With DFT (r2SCAN), we obtain for NiGeP in P21/c a magnetic moment of 0.00 μ_B/atom. Calculations on the (120) surface of Ga4AsPS3 in Pca21 with r2SCAN+rVV10 (remark: perhaps lowered by a distortion) yield a surface energy per unit area of 0.67 J m-2.